Relaxed structures from a DFT study of these cases:
- C on O's site with added H near the interface of amorphous Al2O3 on β-Ga2O3(-201)
- C on O's site near the interface of amorphous Al2O3 on β-Ga2O3(-201)

They can include metastable forms and reference structures, such as a clean host or a free molecule. Learned potentials proposed many of the starting structures, and made any amorphous part.

A periodic cell (Al48CGa60O161, charge +2), relaxed in r2SCAN:
270
Lattice="10.5862 0 0 0.3246 10.5813 0 0 0 25.3893" pbc="T T T"
Al 0.457 9.931 0.033
Ga 5.966 8.678 0.13
Ga 3.679 6.655 0.212
Ga 7.826 0.138 0.426
Ga 9.88 2.25 0.351
Ga 1.692 4.227 0.449
O 3.38 4.853 0.816
O 5.446 6.938 0.785
O 7.604 9.069 1.039
O 0.987 2.664 1.089
O 0.399 5.508 1.075
O 4.762 9.948 1.106
O 9.591 0.463 1.18
O 3.884 1.907 1.244
O 6.21 4.012 1.161
O 8.389 6.126 1.166
O 6.654 1.427 1.268
O 2.61 7.686 1.278
O 10.486 8.484 1.312
O 1.849 10.425 1.317
O 8.821 3.378 1.416
Ga 6.46 5.879 2.013
Ga 4.344 3.756 2.081
Ga 2.082 1.595 2.235
Ga 1.043 7.174 2.235
Ga 8.693 8.017 2.188
Ga 3.215 9.266 2.161
Ga 5.073 0.785 2.415
Ga 7.274 2.892 2.478
Ga 9.387 4.939 2.476
Ga 10.846 10.106 2.635
O 4.949 5.297 3.127
O 2.771 3.204 3.165
O 7.126 7.348 3.157
O 3.327 0.379 3.306
O 5.514 2.515 3.34
O 9.899 6.702 3.268
O 7.677 4.624 3.366
O 2.076 6.026 3.431
O 4.289 8.183 3.421
O 1.502 8.818 3.395
O 0.631 1.073 3.492
O 9.26 9.441 3.458
O 6.45 10.252 3.522
O 8.322 1.767 3.615
O 10.523 3.934 3.585
Ga 3.792 6.485 3.942
Ga 5.993 8.524 4.007
Ga 7.793 0.097 4.147
Ga 10.011 2.264 4.139
Ga 1.669 4.351 4.066
Ga 9.773 6.85 5.133
Ga 3.229 0.507 5.157
Ga 5.393 2.642 5.188
Ga 7.57 4.756 5.204
Ga 1.418 8.921 5.227
O 4.919 0.962 5.764
O 7.08 3.079 5.793
O 9.265 5.187 5.777
O 0.862 7.261 5.754
O 3.088 9.424 5.764
O 4.237 3.829 5.941
O 1.503 4.473 5.939
O 6.426 5.953 5.946
O 3.68 6.596 5.859
O 8.625 8.032 5.945
O 5.881 8.704 5.9
O 10.823 10.139 5.933
O 7.69 0.256 6
O 2.09 1.705 5.961
O 9.879 2.392 6.001
Ga 0.543 1.099 6.934
Ga 4.862 5.378 6.921
Ga 1.918 6.214 6.948
Ga 7.067 7.479 6.95
Ga 4.124 8.338 6.931
Ga 9.273 9.553 6.937
Ga 8.135 2.002 6.993
Ga 2.695 3.244 6.968
Ga 10.319 4.119 6.993
Ga 6.283 10.457 6.978
O 9.386 0.712 7.915
O 0.924 2.882 7.995
O 3.12 5.007 7.978
O 0.368 5.633 8.029
O 5.3 7.117 7.966
O 2.565 7.746 7.968
O 7.487 9.229 7.99
O 4.749 9.877 8.002
O 6.622 1.443 8.107
O 8.736 3.504 8.114
O 1.562 0.04 8.21
O 3.731 2.182 8.215
O 5.893 4.327 8.211
O 8.1 6.423 8.222
O 10.301 8.51 8.214
Ga 3.255 0.492 8.759
Ga 5.4 2.656 8.775
Ga 7.573 4.774 8.789
Ga 9.798 6.841 8.79
Ga 1.421 8.928 8.763
Ga 9.367 0.754 9.734
Ga 0.772 3.052 9.845
Ga 2.975 5.164 9.832
Ga 5.171 7.269 9.817
Ga 7.354 9.393 9.842
O 0.39 1.327 10.386
O 2.472 3.489 10.403
O 4.659 5.611 10.425
O 6.854 7.717 10.417
O 9.078 9.744 10.396
O 5.879 0.021 10.631
O 3.15 0.649 10.63
C 8.125 2.031 10.553
O 4.008 8.451 10.603
O 1.271 9.084 10.63
O 5.296 2.808 10.651
O 10.196 4.236 10.653
O 7.446 4.905 10.669
O 1.826 6.349 10.65
O 9.66 6.977 10.668
Ga 1.385 0.263 11.635
Ga 4.639 9.976 11.611
Ga 6.364 1.581 11.746
Ga 3.494 2.437 11.651
Ga 5.663 4.577 11.706
Ga 0.278 5.787 11.675
Ga 7.87 6.691 11.699
Ga 2.471 7.871 11.651
Ga 10.109 8.719 11.675
Ga 8.635 3.814 11.775
O 1.975 1.813 12.64
O 10.723 10.28 12.628
O 4.718 1.208 12.731
O 4.109 3.973 12.659
O 6.319 6.099 12.696
O 8.53 8.201 12.671
O 2.89 9.614 12.668
O 7.549 0.487 12.778
O 9.675 2.55 12.755
O 6.905 3.338 12.765
O 9.095 5.437 12.791
O 0.684 7.53 12.785
O 5.682 8.936 12.83
O 1.277 4.686 12.851
O 3.46 6.853 12.945
Ga 9.246 0.876 13.374
Ga 0.797 3.004 13.364
Ga 7.364 9.383 13.405
Ga 2.948 5.163 13.463
Ga 5.152 7.295 13.473
Al 2.789 9.743 14.441
Al 4.649 1.234 14.542
Al 6.869 3.41 14.574
Al 9.13 5.521 14.627
Al 0.562 7.656 14.606
O 4.444 10.172 14.942
O 6.288 1.773 14.984
O 1.286 0.254 15.144
O 8.547 3.888 15.06
O 0.183 5.991 15.121
O 9.075 0.986 15.188
O 0.695 2.905 15.185
O 5.65 4.561 15.231
O 2.164 8.247 15.16
O 7.261 9.53 15.242
O 2.862 5.061 15.267
O 8.002 6.703 15.326
O 5.324 7.402 15.312
O 3.506 2.334 15.359
O 9.983 8.77 15.399
Al 1.838 1.731 16.004
Al 6.42 6.11 15.951
Al 7.297 0.696 16.114
Al 4.05 3.918 16.113
Al 9.633 2.751 16.214
Al 5.554 9.077 16.165
Al 10.5 10.364 16.181
Al 8.46 8.301 16.431
Al 1.362 5.182 16.455
O 7.954 2.284 17.041
Al 2.341 8.329 16.967
O 5.644 0.152 17.064
O 0.101 1.391 17.123
O 10.489 4.183 17.181
O 8.713 10.215 17.242
O 1.507 6.8 17.346
O 6.741 8.092 17.331
O 3.946 9.071 17.257
O 2.656 4.192 17.435
O 6.931 5.262 17.404
O 2.6 1.056 17.543
O 1.033 9.473 17.464
O 5.098 3.507 17.681
O 9.312 7.203 17.708
Al 4.087 0.16 17.919
Al 6.975 3.417 18.096
Al 1.081 0.452 18.287
Al 8.218 5.946 18.376
Al 3.81 4.116 18.737
Al 0.335 7.421 18.69
Al 7.763 0.498 18.812
Al 10.222 4.105 18.919
O 8.468 4.249 18.98
Al 6.605 8.257 19.116
O 6.638 1.901 19.177
O 10.691 5.756 19.558
O 2.069 7.909 19.633
O 4.362 0.445 19.666
O 4.161 5.568 19.663
O 7.478 6.806 19.727
O 4.901 8.339 19.708
O 7.53 9.618 19.718
O 9.131 0.685 19.896
O 0.461 2.87 19.861
O 10.265 8.607 19.925
O 1.13 0.178 19.958
O 3.478 2.935 20.006
Al 3.584 7.177 20.123
Al 5.201 2.062 20.285
Al 1.934 3.074 20.831
Al 4.41 9.713 20.8
Al 10.538 1.283 20.934
Al 1.222 9.107 20.88
Al 9.013 9.592 20.92
O 5.806 3.715 20.956
Al 5.017 5.299 21.339
Al 0.315 5.817 21.312
Al 7.972 6.489 21.405
O 1.655 4.663 21.674
O 9.23 5.236 21.838
O 4.071 6.862 21.805
O 2.903 9.433 21.767
O 8.633 8.029 21.941
O 10.582 10.238 21.925
O 5.384 1.471 21.977
O 1.555 1.822 21.961
O 0.878 7.342 21.989
O 6.392 6.235 22.077
O 5.54 9.311 22.085
O 9.48 2.204 22.225
O 8.129 10.564 22.312
Al 6.144 0.067 22.757
Al 5.598 3.129 22.769
O 4.28 4.396 22.754
Al 5.471 7.638 22.835
Al 8.88 3.736 22.901
Al 9.245 0.644 23.235
Al 2.643 4.755 23.177
O 7.184 3.696 23.488
Al 3.097 9.407 23.566
Al 1.734 1.715 23.691
Al 0.971 7.369 23.734
Al 8.618 8.267 23.704
O 6.907 7.951 23.998
O 3.05 0.527 24.105
O 2.056 3.402 24.154
O 2.186 6.133 24.207
O 9.863 7.024 24.242
O 4.259 8.154 24.191
O 1.515 8.952 24.258
O 0.227 1.024 24.357
O 5.266 2.41 24.412
O 9.749 4.131 24.409
O 9.401 9.718 24.403
O 6.195 10.49 24.509
O 8.255 1.663 24.676
Al 6.816 2.873 25.148
Al 4.484 0.965 25.151
Al 9.583 5.641 25.302

A periodic cell (Al48CGa60O161, net moment 2 μB), relaxed in r2SCAN:
270
Lattice="10.5862 0 0 0.3246 10.5813 0 0 0 25.3893" pbc="T T T"
Al 0.463 9.931 0.026
Ga 5.973 8.676 0.123
Ga 3.685 6.65 0.213
Ga 9.882 2.249 0.346
Ga 7.832 0.139 0.417
Ga 1.695 4.229 0.443
O 3.385 4.848 0.819
O 5.454 6.933 0.781
O 7.609 9.069 1.032
O 0.989 2.665 1.083
O 0.404 5.511 1.069
O 4.768 9.945 1.1
O 9.596 0.462 1.176
O 3.886 1.904 1.238
O 6.21 4.013 1.16
O 8.393 6.128 1.161
O 6.655 1.427 1.262
O 2.616 7.684 1.276
O 10.494 8.484 1.304
O 1.854 10.422 1.309
O 8.817 3.381 1.406
Ga 6.462 5.876 2.019
Ga 4.346 3.753 2.086
Ga 2.084 1.593 2.227
Ga 1.048 7.175 2.237
Ga 8.697 8.016 2.181
Ga 3.219 9.265 2.162
Ga 5.075 0.783 2.417
Ga 7.275 2.891 2.481
Ga 9.387 4.939 2.477
Ga 10.851 10.102 2.627
O 4.948 5.299 3.128
O 2.771 3.201 3.161
O 7.129 7.351 3.152
O 3.324 0.374 3.295
O 5.511 2.515 3.335
O 9.904 6.707 3.255
O 7.675 4.629 3.359
O 2.084 6.019 3.421
O 4.297 8.175 3.411
O 1.504 8.818 3.393
O 9.265 9.436 3.447
O 0.637 1.07 3.479
O 6.461 10.243 3.503
O 8.335 1.755 3.589
O 10.533 3.922 3.562
Ga 3.794 6.484 3.956
Ga 5.995 8.523 4.014
Ga 7.801 0.092 4.146
Ga 10.017 2.258 4.139
Ga 1.67 4.348 4.07
Ga 9.768 6.87 5.128
Ga 3.208 0.51 5.152
Ga 5.39 2.638 5.196
Ga 7.572 4.759 5.211
Ga 1.408 8.93 5.234
O 4.908 0.947 5.715
O 7.089 3.07 5.747
O 9.279 5.197 5.725
O 0.869 7.258 5.73
O 3.09 9.415 5.741
O 4.235 3.831 5.943
O 1.506 4.476 5.934
O 6.423 5.953 5.947
O 3.681 6.593 5.862
O 8.618 8.042 5.94
O 5.876 8.698 5.897
O 10.815 10.147 5.932
O 7.694 0.248 5.984
O 2.078 1.709 5.956
O 9.885 2.386 5.984
Ga 4.866 5.371 6.943
Ga 4.116 8.341 6.939
Ga 0.523 1.111 6.955
Ga 8.125 2.011 7.005
Ga 2.69 3.242 6.98
Ga 10.305 4.131 6.983
Ga 1.913 6.22 6.954
Ga 7.067 7.482 6.963
Ga 9.26 9.572 6.958
Ga 6.27 10.471 6.97
O 9.371 0.725 7.931
O 6.559 1.44 7.999
O 0.923 2.89 7.99
O 8.739 3.564 8.005
O 3.118 5.012 7.983
O 0.363 5.647 8.008
O 5.292 7.116 7.972
O 2.55 7.76 7.957
O 7.476 9.228 7.986
O 4.732 9.881 7.983
O 1.568 0.037 8.187
O 3.735 2.182 8.21
O 5.903 4.313 8.216
O 8.097 6.415 8.218
O 10.301 8.501 8.19
Ga 3.251 0.496 8.763
Ga 5.415 2.639 8.799
Ga 7.588 4.753 8.812
Ga 9.791 6.842 8.792
Ga 1.403 8.944 8.767
Ga 9.274 0.843 9.787
Ga 2.974 5.155 9.848
Ga 5.174 7.265 9.834
Ga 0.766 3.038 9.852
Ga 7.361 9.393 9.851
O 0.38 1.314 10.365
O 2.466 3.481 10.403
O 4.659 5.606 10.433
O 6.857 7.714 10.418
O 9.086 9.745 10.374
C 8.04 2.105 10.516
O 5.871 0.013 10.618
O 3.14 0.643 10.626
O 10.195 4.234 10.64
O 4.006 8.449 10.609
O 1.268 9.082 10.627
O 5.25 2.808 10.661
O 7.446 4.935 10.679
O 1.823 6.344 10.655
O 9.665 6.978 10.661
Ga 1.367 0.276 11.627
Ga 4.646 9.989 11.612
Ga 6.428 1.58 11.707
Ga 3.509 2.434 11.654
Ga 8.625 3.73 11.735
Ga 5.668 4.566 11.723
Ga 0.258 5.768 11.672
Ga 7.871 6.664 11.7
Ga 2.458 7.876 11.651
Ga 10.092 8.73 11.664
O 1.98 1.816 12.642
O 10.707 10.29 12.624
O 4.73 1.202 12.723
O 4.099 3.979 12.672
O 6.307 6.104 12.705
O 8.524 8.187 12.668
O 2.877 9.619 12.665
O 7.513 0.466 12.84
O 9.697 2.587 12.831
O 6.882 3.362 12.791
O 9.094 5.422 12.781
O 0.678 7.538 12.782
O 5.672 8.935 12.838
O 1.277 4.692 12.858
O 3.448 6.863 12.952
Ga 9.218 0.902 13.347
Ga 0.812 3.008 13.388
Ga 7.361 9.366 13.415
Ga 2.943 5.171 13.465
Ga 5.143 7.296 13.474
Al 2.783 9.748 14.434
Al 4.654 1.233 14.528
Al 6.861 3.414 14.58
Al 9.122 5.513 14.608
Al 0.554 7.655 14.596
O 4.437 10.174 14.943
O 6.281 1.78 15.012
O 1.286 0.262 15.143
O 8.533 3.893 15.088
O 10.76 5.99 15.118
O 9.077 0.993 15.185
O 0.724 2.928 15.217
O 5.641 4.567 15.238
O 2.156 8.251 15.156
O 2.859 5.068 15.273
O 7.997 6.698 15.322
O 5.314 7.4 15.318
O 7.254 9.508 15.256
O 3.511 2.331 15.361
O 9.978 8.769 15.395
Al 1.844 1.73 16.012
Al 6.416 6.11 15.951
Al 7.298 0.688 16.115
Al 4.047 3.919 16.109
Al 9.632 2.746 16.212
Al 5.549 9.075 16.165
Al 10.493 10.368 16.171
Al 1.347 5.173 16.45
Al 8.454 8.306 16.427
Al 2.332 8.325 16.963
O 5.635 0.139 17.065
O 0.099 1.389 17.125
O 7.963 2.269 17.064
O 10.473 4.187 17.187
O 8.713 10.21 17.235
O 1.496 6.797 17.345
O 6.735 8.079 17.334
O 3.938 9.063 17.26
O 2.642 4.189 17.439
O 6.926 5.256 17.405
O 2.595 1.05 17.55
O 1.03 9.472 17.451
O 5.087 3.515 17.674
O 9.304 7.199 17.705
Al 4.082 0.154 17.921
Al 6.967 3.408 18.099
Al 1.067 0.44 18.289
Al 8.212 5.943 18.369
Al 3.805 4.115 18.732
Al 0.322 7.424 18.692
Al 7.788 0.536 18.821
Al 10.214 4.102 18.921
O 8.461 4.252 18.991
Al 6.62 8.268 19.112
O 6.621 1.911 19.172
O 10.699 5.746 19.557
O 2.098 7.905 19.626
O 4.361 0.444 19.67
O 4.171 5.561 19.665
O 7.478 6.806 19.724
O 4.917 8.338 19.712
O 7.539 9.63 19.706
O 9.141 0.686 19.887
O 0.462 2.869 19.858
O 10.294 8.584 19.924
O 1.164 0.171 19.957
O 3.483 2.937 20.007
Al 3.602 7.175 20.118
Al 5.21 2.063 20.282
Al 1.935 3.063 20.824
Al 4.408 9.711 20.798
Al 10.524 1.271 20.904
Al 1.227 9.102 20.852
Al 9.051 9.602 20.868
O 5.812 3.716 20.971
Al 5.028 5.295 21.342
Al 0.324 5.818 21.306
Al 7.985 6.493 21.397
O 1.661 4.654 21.672
O 9.239 5.235 21.838
O 4.085 6.859 21.803
O 2.911 9.423 21.771
O 8.642 8.029 21.928
O 10.597 10.236 21.921
O 5.393 1.47 21.979
O 1.569 1.817 21.958
O 0.902 7.321 22.002
O 6.406 6.234 22.078
O 5.542 9.312 22.085
O 9.494 2.206 22.236
O 8.141 10.549 22.316
Al 6.158 0.064 22.747
Al 5.608 3.131 22.766
O 4.29 4.405 22.77
Al 5.482 7.638 22.828
Al 8.891 3.732 22.897
Al 9.259 0.642 23.216
Al 2.647 4.752 23.172
O 7.194 3.698 23.494
Al 3.103 9.403 23.56
Al 1.739 1.711 23.681
Al 0.979 7.363 23.736
Al 8.626 8.281 23.678
O 6.917 7.955 23.993
O 3.057 0.524 24.104
O 2.063 3.398 24.153
O 2.193 6.125 24.216
O 9.866 7.032 24.241
O 4.268 8.15 24.19
O 1.525 8.945 24.262
O 0.238 1.02 24.359
O 5.274 2.412 24.412
O 9.758 4.138 24.407
O 9.412 9.72 24.402
O 6.202 10.491 24.503
O 8.261 1.664 24.677
Al 4.493 0.964 25.146
Al 6.824 2.874 25.149
Al 9.587 5.647 25.297

A periodic cell (Al48CGa60O161), relaxed in r2SCAN:
270
Lattice="10.5862 0 0 0.3246 10.5813 0 0 0 25.3893" pbc="T T T"
Al 0.468 9.957 0.033
Ga 5.977 8.699 0.124
Ga 3.685 6.676 0.21
Ga 9.89 2.28 0.348
Ga 7.843 0.158 0.43
Ga 1.702 4.256 0.441
O 3.392 4.873 0.825
O 5.456 6.957 0.786
O 1 2.691 1.089
O 0.408 5.535 1.077
O 7.608 9.094 1.053
O 4.778 9.966 1.122
O 9.604 0.489 1.189
O 6.223 4.026 1.175
O 8.391 6.126 1.175
O 6.667 1.439 1.293
O 3.903 1.927 1.255
O 2.616 7.71 1.28
O 10.492 8.516 1.323
O 1.864 10.452 1.319
O 8.833 3.39 1.44
Ga 6.471 5.889 2.005
Ga 4.354 3.777 2.091
Ga 2.095 1.622 2.236
Ga 1.05 7.2 2.241
Ga 8.711 8.048 2.19
Ga 3.219 9.292 2.164
Ga 5.093 0.805 2.431
Ga 7.292 2.902 2.5
Ga 9.389 4.958 2.501
Ga 10.852 10.137 2.641
O 4.96 5.323 3.126
O 7.148 7.355 3.142
O 2.787 3.227 3.166
O 3.348 0.404 3.316
O 9.907 6.743 3.258
O 5.537 2.532 3.372
O 7.688 4.617 3.405
O 2.09 6.046 3.422
O 4.301 8.196 3.402
O 1.508 8.853 3.4
O 0.651 1.099 3.491
O 9.262 9.482 3.478
O 10.548 3.945 3.575
O 6.474 10.273 3.556
O 8.338 1.788 3.656
Ga 3.8 6.506 3.948
Ga 6.009 8.529 3.958
Ga 1.684 4.374 4.07
Ga 7.811 0.131 4.219
Ga 10.037 2.283 4.166
Ga 9.771 6.933 5.131
Ga 3.233 0.535 5.169
Ga 5.424 2.665 5.226
Ga 1.409 8.977 5.242
Ga 7.609 4.748 5.258
O 9.311 5.25 5.712
O 0.88 7.299 5.725
O 3.107 9.435 5.737
O 4.943 0.974 5.773
O 7.094 3.077 5.899
O 4.255 3.865 5.931
O 1.535 4.509 5.932
O 6.448 5.971 5.936
O 3.685 6.621 5.859
O 8.62 8.119 5.937
O 5.884 8.662 5.85
O 10.813 10.2 5.937
O 2.118 1.743 5.961
O 9.921 2.424 6.01
O 7.631 0.346 6.09
Ga 6.247 10.288 6.812
Ga 4.87 5.42 6.929
Ga 0.566 1.144 6.98
Ga 2.731 3.27 6.994
Ga 10.38 4.202 6.965
Ga 1.927 6.255 6.958
Ga 7.093 7.476 6.961
Ga 4.088 8.342 6.961
Ga 9.278 9.619 7.008
Ga 8.242 2.117 7.146
O 4.761 9.902 7.937
O 9.402 0.752 7.964
O 0.98 2.901 7.984
O 8.847 3.723 7.986
O 3.129 5.022 7.992
O 0.406 5.702 8.004
O 5.297 7.153 7.972
O 2.552 7.785 7.965
O 7.462 9.279 7.99
O 1.634 0.062 8.175
O 3.871 2.176 8.164
O 5.91 4.434 8.199
O 8.143 6.486 8.198
O 10.34 8.534 8.176
Ga 3.319 0.52 8.787
O 7.045 1.997 8.808
Ga 7.614 4.831 8.789
Ga 9.836 6.882 8.814
Ga 1.43 8.989 8.792
Ga 5.378 2.853 8.931
Ga 0.759 2.997 9.846
Ga 9.221 0.775 9.865
Ga 2.934 5.136 9.877
Ga 5.15 7.218 9.864
Ga 7.324 9.327 9.882
C 7.774 1.97 10.201
O 0.337 1.278 10.355
O 2.458 3.438 10.386
O 6.84 7.643 10.423
O 9.07 9.64 10.356
O 4.631 5.558 10.454
O 3.097 0.62 10.624
O 10.191 4.21 10.588
O 7.435 4.95 10.642
O 3.95 8.391 10.609
O 1.252 9.071 10.634
O 6.061 10.465 10.562
O 5.139 2.833 10.734
O 1.774 6.307 10.673
O 9.666 6.962 10.658
Ga 8.536 3.485 11.338
Ga 1.326 0.244 11.629
Ga 6.414 1.442 11.563
Ga 4.577 9.931 11.636
Ga 3.465 2.405 11.707
Ga 0.18 5.711 11.69
Ga 7.862 6.588 11.742
Ga 2.408 7.83 11.671
Ga 10.056 8.682 11.692
Ga 5.629 4.508 11.79
O 1.907 1.79 12.634
O 10.657 10.269 12.611
O 4.691 1.14 12.704
O 9.59 2.528 12.682
O 6.882 3.304 12.71
O 4.046 3.942 12.736
O 6.276 6.051 12.735
O 8.481 8.156 12.67
O 2.847 9.592 12.674
O 7.459 0.4 12.808
O 9.118 5.48 12.787
O 0.674 7.543 12.798
O 5.626 8.875 12.848
O 1.225 4.645 12.852
O 3.407 6.819 12.968
Ga 9.147 0.87 13.329
Ga 0.681 2.97 13.327
Ga 7.313 9.319 13.421
Ga 2.875 5.134 13.484
Ga 5.102 7.243 13.494
Al 2.776 9.721 14.443
Al 4.649 1.207 14.507
Al 6.875 3.376 14.493
Al 9.126 5.5 14.584
Al 0.546 7.641 14.607
O 4.429 10.149 14.95
O 6.279 1.757 14.986
O 1.267 0.225 15.142
O 8.531 3.87 15.059
O 10.762 5.978 15.133
O 9.047 0.972 15.166
O 0.66 2.871 15.161
O 5.649 4.514 15.21
O 2.153 8.227 15.172
O 3.495 2.304 15.347
O 2.841 5.047 15.291
O 7.993 6.67 15.33
O 5.305 7.36 15.338
O 7.236 9.48 15.262
O 9.964 8.751 15.4
Al 6.412 6.048 15.915
Al 1.817 1.711 15.977
Al 7.282 0.674 16.105
Al 4.041 3.888 16.097
Al 9.616 2.734 16.193
Al 5.543 9.052 16.178
Al 10.472 10.353 16.165
Al 8.435 8.287 16.421
Al 1.345 5.177 16.465
Al 2.326 8.319 16.974
O 5.627 0.138 17.063
O 0.083 1.374 17.11
O 7.957 2.253 17.065
O 10.48 4.165 17.176
O 8.705 10.207 17.232
O 3.932 9.057 17.274
O 6.901 5.247 17.405
O 1.492 6.794 17.365
O 6.735 8.091 17.352
O 2.579 1.044 17.532
O 2.632 4.182 17.451
O 1.014 9.456 17.46
O 5.075 3.503 17.666
O 9.292 7.194 17.709
Al 4.072 0.16 17.912
Al 6.958 3.404 18.081
Al 1.057 0.435 18.276
Al 8.186 5.946 18.363
Al 3.804 4.122 18.728
Al 0.306 7.432 18.688
Al 7.785 0.548 18.808
Al 10.21 4.108 18.908
O 8.457 4.258 18.977
Al 6.619 8.281 19.119
O 6.615 1.921 19.174
O 10.695 5.75 19.557
O 2.099 7.916 19.639
O 4.353 0.453 19.667
O 4.175 5.567 19.67
O 7.471 6.811 19.729
O 4.919 8.346 19.727
O 7.535 9.645 19.714
O 9.131 0.697 19.891
O 0.453 2.881 19.864
O 10.29 8.592 19.93
O 1.155 0.183 19.951
O 3.486 2.949 20.014
Al 3.603 7.181 20.12
Al 5.207 2.071 20.283
Al 1.933 3.074 20.82
Al 1.225 9.115 20.846
Al 4.403 9.723 20.797
Al 10.519 1.284 20.897
Al 9.046 9.616 20.864
O 5.815 3.725 20.983
Al 5.03 5.305 21.345
Al 0.324 5.827 21.302
Al 7.984 6.503 21.399
O 1.662 4.666 21.672
O 9.239 5.247 21.849
O 4.082 6.867 21.811
O 2.905 9.441 21.776
O 8.64 8.041 21.931
O 10.594 10.251 21.924
O 5.39 1.482 21.987
O 1.569 1.831 21.959
O 0.897 7.328 22.01
O 6.406 6.248 22.087
O 5.531 9.328 22.096
O 9.491 2.219 22.245
O 8.139 10.556 22.333
Al 6.153 0.076 22.754
Al 5.608 3.144 22.769
O 4.293 4.419 22.78
Al 5.479 7.65 22.829
Al 8.892 3.746 22.902
Al 9.262 0.654 23.216
Al 2.649 4.771 23.169
O 7.195 3.714 23.503
Al 3.101 9.421 23.561
Al 1.74 1.73 23.681
Al 0.975 7.378 23.74
Al 8.626 8.304 23.677
O 6.918 7.976 24
O 3.055 0.541 24.116
O 2.064 3.418 24.155
O 2.19 6.138 24.224
O 4.265 8.166 24.198
O 9.862 7.051 24.256
O 1.524 8.961 24.271
O 0.239 1.04 24.367
O 5.277 2.429 24.423
O 9.753 4.144 24.426
O 9.413 9.739 24.416
O 6.199 10.509 24.515
O 8.26 1.685 24.697
Al 4.492 0.983 25.154
Al 6.828 2.892 25.152
Al 9.588 5.661 25.308
